Computed values

| formula | symmetry | system | functional | remark | result |
|---|---|---|---|---|---|
| Hf2TiVO8 | C2/m | - | DFT-PBEsol | - | shortest O–X distance (X in the first shell) 1.904 angstrom; largest O–ligand distance in the first coordination shell 2.076 angstrom |
| Ga2Al2GeO8 | Cm | - | DFT-PBEsol | - | shortest O–X distance (X in the first shell) 1.766 angstrom; largest O–ligand distance in the first coordination shell 2.059 angstrom |
| BaSrTe2O6 | Pm | - | DFT (LDA) | - | shortest O–X distance (X in the first shell) 1.876 angstrom; largest O–ligand distance in the first coordination shell 1.923 angstrom |
| Ca3MnO4 | C2/m | - | DFT-PBEsol | - | shortest O–X distance (X in the first shell) 2.282 angstrom; largest O–ligand distance in the first coordination shell 2.400 angstrom |
| GeZr2O6 | C2 | - | DFT-PBE | - | shortest O–X distance (X in the first shell) 1.774 angstrom; largest O–ligand distance in the first coordination shell 1.970 angstrom |
| SnC2O6 | C2 | - | DFT-PBEsol | - | shortest O–X distance (X in the first shell) 1.364 angstrom; largest O–ligand distance in the first coordination shell 1.435 angstrom |
| CdZn5O6 | Cm | - | DFT-PBE | - | shortest O–X distance (X in the first shell) 1.971 angstrom; largest O–ligand distance in the first coordination shell 2.197 angstrom |
| Hf3ZrO8 | P-42m | +1% biaxial strain in the (001) plane, other dimensions held | DFT-PBEsol | doubtful | shortest O–X distance (X in the first shell) 2.055 angstrom |
| InCuO | C2/c | - | DFT-r2SCAN | - | shortest O–X distance (X in the first shell) 1.815 angstrom; largest O–ligand distance in the first coordination shell 1.819 angstrom |
| Nb3WO8 | P2/m | - | DFT-PBEsol | - | shortest O–X distance (X in the first shell) 1.961 angstrom; largest O–ligand distance in the first coordination shell 2.074 angstrom |
| Li2GaAlO4 | C2/m | - | DFT-PBE | - | shortest O–X distance (X in the first shell) 1.939 angstrom; largest O–ligand distance in the first coordination shell 2.207 angstrom |
| CsLuC2O6 | C2/c | - | DFT-PBEsol | - | shortest O–X distance (X in the first shell) 1.290 angstrom; largest O–ligand distance in the first coordination shell 1.294 angstrom |
| CuIn2Al3O8 | Cm | - | DFT (LDA) | - | shortest O–X distance (X in the first shell) 1.769 angstrom; largest O–ligand distance in the first coordination shell 2.106 angstrom |
| HfVO4 | P21/c | - | DFT-PBEsol | - | shortest O–X distance (X in the first shell) 1.901 angstrom; largest O–ligand distance in the first coordination shell 2.096 angstrom |
| MoWO6 | P4mm | - | DFT-PBEsol | doubtful | shortest O–X distance (X in the first shell) 1.701 angstrom |
| Cu2TlSe2O10 | C2/m | - | DFT-PBEsol | - | shortest O–X distance (X in the first shell) 1.624 angstrom; largest O–ligand distance in the first coordination shell 1.878 angstrom |
| Mg5ZnO6 | C2/m | - | DFT-PBE | - | shortest O–X distance (X in the first shell) 2.106 angstrom; largest O–ligand distance in the first coordination shell 2.165 angstrom |
| PdCoOS | R3m | +2% biaxial strain in the (11-20) plane | DFT-PBEsol | doubtful | shortest O–X distance (X in the first shell) 2.009 angstrom |
| SiO2 (silica) | C2/c | - | DFT-r2SCAN | - | shortest O–X distance (X in the first shell) 1.602 angstrom; largest O–ligand distance in the first coordination shell 1.617 angstrom |
| Li2VCrO4 | C2/m | - | DFT-PBE | - | shortest O–X distance (X in the first shell) 2.004 angstrom; largest O–ligand distance in the first coordination shell 2.134 angstrom |
| Al3GaO6 | Cm | - | DFT-PBE | - | shortest O–X distance (X in the first shell) 1.773 angstrom; largest O–ligand distance in the first coordination shell 2.084 angstrom |
| Cs2Na2Sb2O5 | Cm | - | DFT-PBE | - | shortest O–X distance (X in the first shell) 1.931 angstrom; largest O–ligand distance in the first coordination shell 2.104 angstrom |
| monoclinic hafnium oxide | - | - | DFT-PBE | - | shortest O–X distance (X in the first shell) 2.054 angstrom; largest O–ligand distance in the first coordination shell 2.268 angstrom |
| beta-TaNO | P21/c | - | DFT-PBE | - | shortest O–X distance (X in the first shell) 2.022 angstrom; largest O–ligand distance in the first coordination shell 2.175 angstrom |